Simulation summary

Calculations on MgHgS2 [R-3m] with r2SCAN shifted to the HSE06 gap yield a refractive index at long wavelengths of 2.32, an electronic permittivity of 5.37, a refractive index at 589 nm of 2.46, a birefringence at long wavelengths of 0.747, a birefringence at 589 nm of 0.898 and an onset of direct absorption at 1 per μm of 3.03 eV.

Calculations on SrCa4Zn5 [P4/mmm] with r²SCAN yield a permittivity at 633 nm (ε1) of -2.6 and a permittivity at 633 nm (ε2) of 9.8.

With r2SCAN+rVV10 shifted to the HSE06 gap, we obtain for CsPdScCl6 [P312] a refractive index at 589 nm (across c) of 1.83 and a refractive index at 589 nm (along c) of 1.78.

Calculations on Sc2SbTe [P6_3/mmc] with r2SCAN+rVV10 yield an absorption of a small sphere in water (400 to 700 nm) of 13 μm²/μm³ and an absorption of a small sphere in water (700 to 1350 nm) of 8.9 μm²/μm³.

Calculations on Cu2Sb [C2/m] with r2SCAN+rVV10 yield a mean Bader charge (Cu) of -0.01 e and a mean Bader charge (Sb) of 0.02 e.

With r²SCAN, we obtain for TaCo4Ga3 [I4/mmm] a nearest neighbours (Co–Ga) of 2.50 Å and a nearest neighbours (Ta–Co) of 2.54 Å.

With r²SCAN, we obtain for Rb2PbPu3O12 [R-3m] a volume of 17.2 Å³/atom.

With r2SCAN+U+rVV10, we obtain for Mg2NiI6 [P-31m] an energy above hull of 12 meV/atom, a density of 4.86 g/cm³ and a formation energy with spin-orbit coupling of -0.880 eV/atom.

With r²SCAN, we obtain for CmSF [P4/nmm] an electron density of states mass of 0.53 m_e, an effective density of conduction states at 300 K of 9.6e+18 per cm³, a distance to the next conduction band of its spin of 0.93 eV, a hole mass of 0.75 m_e, a hole density of states mass of 2.0 m_e and an effective density of valence states at 300 K of 7.4e+19 per cm³.

Calculations on RbCdBr2F [P2_1/m] with r2SCAN+rVV10 yield a calculated band gap of 3.55 eV.

Calculations on YPd4Ga2 [P42/mnm] with r²SCAN yield a mean Bader charge (Y) of 1.81 e, a mean Bader charge (Pd) of -0.58 e and a mean Bader charge (Ga) of 0.26 e.

Calculations on BaSnTeO6 [P312] with HSE06 yield a calculated band gap of 4.58 eV.

With r²SCAN, we obtain for ScPtGe [Pnma] (remark: metallic, and in good metals electrons carry most of the heat) an electronic thermal conductivity by Wiedemann Franz at 300 K of 23 W/(m K), a bulk over shear modulus of 2.78, a longitudinal sound speed of 4.68 km/s, a transverse sound speed of 2.31 km/s, a mean sound speed of 2.59 km/s, a Debye temperature of 298 K and a minimum lattice thermal conductivity of 0.77 W/(m K).

Calculations on GeNbS2 [P6_3/mmc] with r²SCAN yield a wavelength (dip in reflectance) of 510 nm and a reflectance (dip in reflectance) of 39 %.

With r2SCAN+U shifted to the HSE06 gap, we obtain for Na2VCl4 [Cmmm] a refractive index at long wavelengths of 1.64, an electronic permittivity of 2.68, a refractive index at 589 nm of 1.66, a birefringence at long wavelengths of 0.028, a birefringence at 589 nm of 0.031 and a Abbe number of 47.

With HSE06, we obtain for BaB2S4 [R-3] a calculated least direct gap of 3.92 eV and a calculated band gap with spin-orbit coupling of 3.88 eV.

With r²SCAN, we obtain for Sc4AlGe7 [I-4m2] a states at the Fermi level per eV per atom of its element (Sc 3d) of 0.63, a states at the Fermi level per eV per atom of its element (Al 3p) of 0.39, a states at the Fermi level per eV per atom of its element (Ge 4s) of 0.028 and a states at the Fermi level per eV per atom of its element (Ge 4p) of 0.24.

With r2SCAN+U, we obtain for MgCo3O6 [C2] a calculated least direct gap of 1.61 eV.

With r²SCAN, we obtain for Ti3Rh2Zn [P-3m1] an interband ε2 (0.5 eV) of 82, an interband ε2 (0.75 eV) of 61, an interband ε2 (1 eV) of 46, an interband ε2 (1.25 eV) of 39, an interband ε2 (1.5 eV) of 23 and an interband ε2 (2 eV) of 17.

With r2SCAN+rVV10, we obtain for Ca4P [Pm-3m] a volume of 36.2 Å³/atom.

With r²SCAN, we obtain for Rb3Na2OsO6 [C2/m] a net moment of 0.08 μB/atom.

Calculations on MgSc6Te8 [Fm-3m] with HSE06 yield a calculated band gap with spin-orbit coupling of 0.00 eV.

With r2SCAN+U, we obtain for NiSbO2 [C222_1] a gap slope with pressure of -61.7 meV/GPa, a calculated gap slope with log volume of 4.47 eV, a calculated least direct gap slope with log volume of 4.19 eV, a log moment slope with log volume of 0.01 and a hydrostatic bulk modulus of 72.5 GPa.

Calculations on TiOF [P4_12_12] with r2SCAN+U shifted to the HSE06 gap yield a calculated onset above band gap of 0.22 eV, an onset of direct absorption at 10 per μm of 4.45 eV, a direct absorption at 589 nm of 0.00 per μm and an efficiency of an ideal solar cell 0.5 μm thick by direct absorption of 6.7 %.

With r²SCAN, we obtain for Ca2Ge3 [Cmcm] a width of hyperbolic range of 0.00 eV and a mean interband ε2 from 800 to 2500 nm of 20.

With r2SCAN+rVV10, we obtain for ZrPTe [P4/nmm] a field gradient Vzz (Zr) of -0.02 ×10²¹ V/m², a field gradient Vzz (P) of -9.31 ×10²¹ V/m², a field gradient's asymmetry (P) of 0.00, a field gradient Vzz (Te) of -2.40 ×10²¹ V/m² and a field gradient's asymmetry (Te) of 0.00.

Calculations on Sr2Au4InAl3 [P-4m2] with r²SCAN yield an electrons per atom (filled shells, Au 5d) of 9.6, a band centre from the Fermi level (filled shells, Au 5d) of -5.19 eV, an electrons per atom (filled shells, In 5s) of 1.3, a band centre from the Fermi level (filled shells, In 5s) of -5.74 eV, an electrons per atom (filled shells, In 5p) of 2.5 and a band centre from the Fermi level (filled shells, In 5p) of -2.98 eV.

With r²SCAN, we obtain for half-Heusler DyPdBi an elastic constant (C11) of 142 GPa, an elastic constant (C12) of 61.9 GPa and an elastic constant (C44) of 44.6 GPa.

Calculations on SrZrN2 [I-42d] with HSE06 yield a calculated least direct gap of 3.39 eV and a calculated band gap with spin-orbit coupling of 3.17 eV.

With r²SCAN, we obtain for Cs2Sb2O5 [P1] a mean electron mass of 1.60 m_e.

Calculations on La2TiIr4Si3 [P-4m2] with r²SCAN yield a mean Bader basin volume (La) of 19.7 Å³, a mean Bader basin volume (Ti) of 10.3 Å³, a mean Bader basin volume (Ir) of 23.2 Å³ and a mean Bader basin volume (Si) of 12.5 Å³.

Calculations on Ti3IrO [I4/mcm] with r²SCAN yield a net moment of 0.00 μB/atom.